First-principles data

Ba4PtAg2 (C2/m, no. 12), (110) face, 13.5 Å film
functional: r²SCAN
work function: 2.37 eV

Sc5SiS5 (C2/m), (100) surface, 11.0 Å film
functional: r²SCAN
work function: 3.70 eV